Relaxed structures from a DFT study of As on Ge's site next to C on Ge's site in Ge (Fd-3m)

They can include metastable forms and reference structures, such as a clean host or a free molecule. Learned potentials proposed many of the starting structures, and made any amorphous part.

A periodic cell (AsCGe214, net moment 1 μB), relaxed in HSE06:
216
Lattice="-16.9712 0.0001 0 -0.0001 16.9732 0 0 0 -16.9735" pbc="T T T"
Ge -4.857 12.018 -16.379
Ge -2.117 14.759 -16.38
Ge -16.266 0.705 -16.268
Ge -10.607 0.693 -16.273
Ge -4.942 0.694 -16.277
Ge -13.427 3.521 -16.266
Ge -7.764 3.536 -16.273
Ge -2.121 3.534 -16.269
Ge -16.248 6.337 -16.25
Ge -10.592 6.356 -16.266
Ge -4.93 6.39 -16.274
Ge -13.407 9.178 -16.25
Ge -7.776 9.196 -16.268
Ge -2.039 9.184 -16.257
Ge -16.254 11.941 -16.256
Ge -10.605 12.022 -16.269
Ge -13.461 14.832 -16.274
Ge -7.765 14.844 -16.277
Ge -12.014 2.108 -14.85
Ge -6.353 2.114 -14.859
Ge -0.709 2.116 -14.855
Ge -9.179 4.943 -14.851
Ge -3.529 4.958 -14.858
Ge -6.358 7.784 -14.856
Ge -9.187 10.61 -14.855
Ge -3.502 10.609 -14.89
Ge -12.029 13.431 -14.858
Ge -6.297 13.425 -14.919
Ge -0.708 13.404 -14.89
Ge -3.523 16.198 -14.919
Ge -14.854 16.26 -14.856
Ge -9.185 16.255 -14.859
Ge -14.836 4.926 -14.839
Ge -11.997 7.766 -14.839
Ge -0.668 7.756 -14.829
Ge -14.826 10.57 -14.828
Ge -2.124 0.669 -13.477
Ge -4.93 9.202 -13.463
Ge -7.74 12.026 -13.477
Ge -16.272 14.832 -13.462
Ge -4.941 14.843 -13.457
Ge -13.436 0.697 -13.438
Ge -7.778 0.706 -13.447
Ge -16.264 3.521 -13.429
Ge -10.603 3.532 -13.438
Ge -4.944 3.538 -13.446
Ge -13.428 6.357 -13.43
Ge -7.768 6.365 -13.437
Ge -2.115 6.359 -13.431
Ge -16.248 9.178 -13.409
Ge -10.592 9.194 -13.429
Ge -13.429 12.017 -13.431
Ge -2.118 12.019 -13.445
Ge -10.609 14.846 -13.446
Ge -14.848 2.108 -12.015
Ge -9.189 2.119 -12.024
Ge -3.529 2.109 -12.046
Ge -12.015 4.944 -12.017
Ge -0.702 4.942 -12.015
Ge -6.355 4.95 -12.023
Ge -14.837 7.766 -11.999
Ge -9.179 7.778 -12.016
Ge -3.53 7.786 -12.03
Ge -12.013 10.603 -12.015
Ge -6.35 10.61 -12.039
Ge -0.706 10.607 -12.023
Ge -14.856 13.431 -12.03
Ge -9.18 13.43 -12.046
Ge -3.533 13.434 -12.031
Ge -12.021 16.257 -12.023
Ge -6.36 16.262 -12.04
Ge -0.709 16.252 -12.039
Ge -16.271 0.694 -10.608
Ge -10.61 0.706 -10.611
Ge -4.951 0.712 -10.624
Ge -13.436 3.532 -10.604
Ge -7.777 3.539 -10.611
Ge -2.124 3.531 -10.604
Ge -16.264 6.356 -10.593
Ge -10.603 6.366 -10.604
Ge -4.944 6.374 -10.61
Ge -13.427 9.194 -10.593
Ge -7.765 9.201 -10.609
Ge -2.121 9.197 -10.607
Ge -16.267 12.022 -10.607
Ge -10.602 12.025 -10.604
Ge -4.948 12.024 -10.614
Ge -13.444 14.846 -10.611
Ge -2.123 14.85 -10.614
Ge -7.783 14.853 -10.624
Ge -12.023 2.119 -9.191
Ge -6.362 2.127 -9.199
Ge -0.709 2.115 -9.187
Ge -14.848 4.943 -9.181
Ge -9.189 4.952 -9.191
Ge -3.529 4.974 -9.181
Ge -12.014 7.778 -9.181
Ge -6.353 7.787 -9.187
Ge -0.709 7.783 -9.189
Ge -14.853 10.61 -9.189
Ge -9.186 10.611 -9.188
Ge -3.535 10.614 -9.193
Ge -12.044 13.43 -9.181
Ge -6.372 13.44 -9.208
Ge -0.713 13.437 -9.193
Ge -14.857 16.255 -9.187
Ge -9.198 16.264 -9.199
Ge -3.539 16.274 -9.208
Ge -13.445 0.707 -7.779
Ge -7.786 0.715 -7.787
Ge -2.13 0.703 -7.775
Ge -16.271 3.536 -7.765
Ge -10.61 3.539 -7.779
Ge -4.951 3.552 -7.784
Ge -13.435 6.365 -7.769
Ge -7.778 6.374 -7.779
Ge -16.266 9.196 -7.777
Ge -10.607 9.201 -7.766
Ge -4.942 9.205 -7.767
Ge -7.774 12.032 -7.775
Ge -2.13 12.031 -7.775
Ge -16.275 14.844 -7.767
Ge -10.623 14.853 -7.784
Ge -4.966 14.868 -7.804
Ge -2.124 6.405 -7.742
Ge -13.475 12.026 -7.742
Ge -14.857 2.115 -6.354
Ge -9.198 2.127 -6.363
Ge -3.539 2.136 -6.373
Ge -12.021 4.95 -6.356
Ge -6.36 4.968 -6.361
Ge -0.709 4.967 -6.35
Ge -14.854 7.784 -6.359
Ge -9.186 7.787 -6.354
Ge -12.038 10.61 -6.351
Ge -6.355 10.619 -6.356
Ge -0.71 10.611 -6.367
Ge -9.207 13.44 -6.373
Ge -3.56 13.461 -6.387
Ge -12.038 16.262 -6.361
Ge -6.374 16.276 -6.375
Ge -0.718 16.257 -6.356
Ge -3.523 7.846 -6.298
Ge -14.917 13.425 -6.298
Ge -10.622 0.712 -4.952
Ge -4.966 0.732 -4.967
Ge -7.783 3.552 -4.952
Ge -4.95 12.057 -4.951
Ge -7.803 14.868 -4.967
Ge -2.156 14.851 -4.951
Ge -16.275 0.694 -4.943
Ge -13.444 3.538 -4.945
Ge -2.123 3.541 -4.949
Ge -16.272 6.39 -4.93
Ge -10.609 6.374 -4.945
Ge -4.941 6.384 -4.942
Ge -13.461 9.202 -4.93
Ge -7.765 9.205 -4.943
Ge -2.117 9.306 -4.859
Ge -16.377 12.019 -4.858
Ge -10.613 12.024 -4.949
Ge -13.455 14.843 -4.942
Ge -6.386 13.462 -3.561
Ge -3.56 16.288 -3.561
Ge -12.044 2.109 -3.529
Ge -6.372 2.136 -3.539
Ge -0.712 2.121 -3.536
Ge -14.856 4.958 -3.53
Ge -9.18 4.974 -3.529
Ge -3.533 4.958 -3.533
Ge -12.028 7.786 -3.53
Ge -6.297 7.846 -3.523
Ge -0.708 7.817 -3.502
Ge -14.888 10.609 -3.502
Ge -9.191 10.614 -3.536
Ge -12.029 13.434 -3.533
Ge -14.917 16.199 -3.524
Ge -9.207 16.274 -3.539
Ge -3.415 10.892 -3.417
Ge -0.991 13.317 -3.416
C -2.448 12.349 -2.449
Ge -4.95 14.851 -2.156
Ge -13.475 0.669 -2.125
Ge -7.774 0.703 -2.131
Ge -2.13 0.703 -2.131
Ge -16.267 3.534 -2.121
Ge -10.602 3.531 -2.124
Ge -4.948 3.542 -2.123
Ge -13.429 6.359 -2.116
Ge -7.74 6.405 -2.125
Ge -2.118 6.373 -2.118
Ge -10.605 9.197 -2.121
Ge -4.857 9.307 -2.118
Ge -13.443 12.019 -2.118
Ge -7.774 12.032 -2.13
Ge -16.377 14.759 -2.117
Ge -10.612 14.85 -2.123
Ge -16.255 9.185 -2.039
Ge -3.415 13.316 -0.991
As -0.786 10.688 -0.785
Ge -14.853 2.116 -0.709
Ge -9.186 2.115 -0.709
Ge -3.535 2.121 -0.713
Ge -12.013 4.942 -0.702
Ge -6.349 4.967 -0.709
Ge -0.706 4.951 -0.706
Ge -14.827 7.756 -0.669
Ge -9.187 7.783 -0.709
Ge -3.502 7.817 -0.709
Ge -12.021 10.607 -0.706
Ge -6.366 10.611 -0.71
Ge -14.887 13.403 -0.708
Ge -9.192 13.437 -0.713
Ge -12.038 16.252 -0.709
Ge -6.355 16.257 -0.718
Ge -0.71 16.268 -0.71
